First-principles data

formula, system, theory, remark, result
SiCl2* → SiCl* + Cl* on the Si-terminated tetragonal WSi2(112) surface, -, RPBE//rev-vdW-DF2, not checked against measurements, ΔrE for separately adsorbed species -0.37 eV
amorphous Ta2O5 film surface with an areal OH density of 4.7/nm², "reaction O-H* + Hf(NMe2)4 → O-Hf(NMe2)3* + HNMe2 (Hf(NMe2)4 = tetrakis(dimethylamido)hafnium) at a full inhibitor layer of acetylacetone (enol) (bound by Hacac + OH* → C5H7O2* + H2O; 3.1 per nm²), 1.27 nm² cell", rev-vdW-DF2//r²SCAN+rVV10, not checked against measurements; one patch of a glass that a learned potential made; the separated products may be too high; the slab has a lower form, energy of the separated products relative to the separated reactants -1.47 eV
H-elimination step cyclo[CCH2CH2CH(O)CHCH2CH2CH]* → cyclo[CCH(O)CH2CH2CCHCH2CH2]* + H* on an Rh(211) slab, -, optB88-vdW//rev-vdW-DF2, not checked against measurements, ΔrE for separately adsorbed species -0.19 eV
the reaction Al(CH3)3* + NiCl2* → Al(CH3)3Cl* + NiCl* on Al/Ni-terminated NiAl(110), -, RPBE//rev-vdW-DF2, this method puts whole depositions too far uphill, ΔrE for separately adsorbed species 0.14 eV
CH2CHC* → CHCHC* + H* on the Si-terminated tetragonal MoSi2(112) surface, -, RPBE//rev-vdW-DF2, not checked against measurements, ΔrE for separately adsorbed species 0.05 eV
O-assisted conversion of the EtCp ligand on Ir(111) (EtCp* + O* → cyclo[C(CHCH3)CHCHCHCH]* + OH*), -, RPBE//rev-vdW-DF2, not checked against measurements, ΔrE for separately adsorbed species -0.16 eV
organosilicate glass (SiCOH) with one methyl group to three Si (modelled as Si30C10O55H30), "reaction Si-CH3 + HF → Si-F + CH4 of one molecule with one Si-CH3 bond, at one 1.84 Å bond picked as typical, with the attacked Si bonded to 3 O and 1 C, and the leaving C to 3 H and 1 Si at angles of 111°, 111° and 111° to the bond", r²SCAN on r²SCAN+rVV10 geometries, the same calculation in r2SCAN+rVV10 missed its lab check on reaction energies; the glass is a bond-switching model, "ΔEr (free gas + empty glass → reacted glass + free gaseous byproduct, < 0 if favorable) -1.61 eV"
dissociation of adsorbed SiBr2I2 into SiBr2I* and I* on Si-terminated NbSi2(10-12), -, r²SCAN+rVV10//rev-vdW-DF2, not checked against measurements, ΔrE for separately adsorbed species -1.69 eV
amorphous SiO2 with 4.1 OH per nm², "reaction O-H* + Hf(MeCp)2Me2 → O-Hf(MeCp)2Me* + CH4 (Hf(MeCp)2Me2 = dimethylbis(methylcyclopentadienyl)hafnium), 1.45 nm² cell", rev-vdW-DF2//r²SCAN+rVV10, not checked against measurements; one patch of a glass that a learned potential made; the slab has a lower form, E(adsorbed products) − E(separated reactants) -2.61 eV; energy of the separated products relative to the separated reactants -2.45 eV; desorption energy E_des of the gas-phase product 0.15 eV
reaction Si3H8* → SiH3SiH2* + SiH3* on Si-terminated C54-TiSi2(111) precovered with 10.3 Cl per nm², 1.36 nm² cell, RPBE//rev-vdW-DF2, "not checked against measurements; the surface itself rearranges; the layer rearranges into a lower form than its reference; an adsorbed state may be short-lived; it may split as it lands; the layer rearranges into a higher form than its reference, and a lower one may exist; the layer has a lower arrangement that the search missed; may include a further rebuilding of the surface", ΔrE for separately adsorbed species 1.57 eV
"amorphous Si36N22C28H54 (SiCN:H, [H] = 39 at.%)", "reaction Si-C + HF → Si-F + H-C of one molecule with one Si-C bond, at one 1.85 Å bond picked as typical, with the attacked Si bonded to 1 H, 1 N and 2 C, and the leaving C to 1 H and 3 Si at angles of 106°, 110° and 116° to the bond", r²SCAN on r²SCAN+rVV10 geometries, the same calculation in r2SCAN+rVV10 missed its lab check on reaction energies; the glass is a bond-switching model, reaction energy relative to the gas-phase molecule and the pristine glass (negative = exothermic) 0.27 eV
"surface reaction SiH2I2_ads → SiHI2_ads + H_ads on CoSi2(110), Co/Si termination", -, RPBE//rev-vdW-DF2, not checked against measurements, ΔrE for separately adsorbed species -0.73 eV
reaction Ni(tmeda)Cl2* + H* → Ni(tmeda)Cl* + HCl* on Ni/Si-terminated NiSi(111), tmeda: tetramethylethylenediamine, RPBE//rev-vdW-DF2, this method puts whole depositions too far uphill, ΔrE for separately adsorbed species 0.01 eV
reaction AlCl* + H* → Al* + HCl* on Al/Ir-terminated IrAl(110), -, RPBE//rev-vdW-DF2, this method puts whole depositions too far uphill, ΔrE for separately adsorbed species 2.47 eV
dissociation of adsorbed CH2CHC into CHCHC* and H* on Si-terminated NiSi2(111), -, rev-vdW-DF2, not checked against measurements, ΔrE for separately adsorbed species 0.14 eV
wurtzite CoO(0001) with 5.7 bridging OH per nm² (a model of cobalt's native oxide), "reaction MoCl5 → MoCl4* + Cl* at a full inhibitor layer of aniline (bound by aniline + OH* → C6H6N* + H2O; 3.6 per nm²), 1.40 nm² cell", optB88-vdW//r²SCAN+rVV10, not checked against measurements; other bonds change too; this method nearly closes the oxide's gap, E(adsorbed products) − E(separated reactants) -2.63 eV